First-principles data

Q: What does a learned potential, on a structure that the potential relaxed and DFT didn't give for Er5Rh2B9 (space group P-3m1, No. 164)?
A: The MLIP-relaxed volume (no DFT relaxation) is 12.44 Å³/atom, the MLIP formation energy (MLIP-relaxed structure, no DFT relaxation) is -0.619 eV/atom and the energy relative to competing phases from a machine-learning potential, on a geometry optimized with the potential but not with DFT is 102 meV/atom.

Task: estimate the a learned potential, on a structure that the potential relaxed and DFT didn't result for Pd2IO3F3 (space group P31m).
Answer: MLIP-relaxed volume (no DFT relaxation) 13.22 Å³/atom, MLIP formation energy (MLIP-relaxed structure, no DFT relaxation) -0.755 eV/atom and energy relative to competing phases from a machine-learning potential, on a geometry optimized with the potential but not with DFT 176 meV/atom

Q: What does a learned potential, on a structure that the potential relaxed and DFT didn't give for AgCa3Cu12O16 (space group Fm-3)?
A: The MLIP-relaxed volume (no DFT relaxation) is 10.55 Å³/atom, the MLIP formation energy (MLIP-relaxed structure, no DFT relaxation) is -1.160 eV/atom and the energy relative to competing phases from a machine-learning potential, on a geometry optimized with the potential but not with DFT is 51 meV/atom.

Task: estimate the a learned potential, on a structure that the potential relaxed and DFT didn't result for Ti4MnCu4In2 (space group I4mm, No. 107).
Answer: MLIP-relaxed volume (no DFT relaxation) 15.32 Å³/atom, MLIP formation energy (MLIP-relaxed structure, no DFT relaxation) -0.095 eV/atom and energy relative to competing phases from a machine-learning potential, on a geometry optimized with the potential but not with DFT 88 meV/atom

Task: estimate the a learned potential, on a structure that the potential relaxed and DFT didn't result for Mn3MoO6 (space group R3, No. 146).
Answer: MLIP-relaxed volume (no DFT relaxation) 11.30 Å³/atom, MLIP formation energy (MLIP-relaxed structure, no DFT relaxation) -2.061 eV/atom and energy relative to competing phases from a machine-learning potential, on a geometry optimized with the potential but not with DFT 40 meV/atom

Task: estimate the a learned potential, on a structure that the potential relaxed and DFT didn't result for BaZn4Se5 (space group P2_13, No. 198).
Answer: MLIP-relaxed volume (no DFT relaxation) 24.86 Å³/atom, MLIP formation energy (MLIP-relaxed structure, no DFT relaxation) -1.109 eV/atom and energy relative to competing phases from a machine-learning potential, on a geometry optimized with the potential but not with DFT 99 meV/atom

Q: What does a learned potential, on a structure that the potential relaxed and DFT didn't give for SrSc2Hf2N5 (space group P2_1/m, No. 11)?
A: The MLIP-relaxed volume (no DFT relaxation) is 12.41 Å³/atom, the MLIP formation energy (MLIP-relaxed structure, no DFT relaxation) is -1.801 eV/atom and the energy relative to competing phases from a machine-learning potential, on a geometry optimized with the potential but not with DFT is 82 meV/atom.

Q: What does a learned potential, on a structure that the potential relaxed and DFT didn't give for KHf8S10 (space group Pmm2)?
A: The MLIP-relaxed volume (no DFT relaxation) is 19.40 Å³/atom, the MLIP formation energy (MLIP-relaxed structure, no DFT relaxation) is -1.711 eV/atom and the energy relative to competing phases from a machine-learning potential, on a geometry optimized with the potential but not with DFT is 65 meV/atom.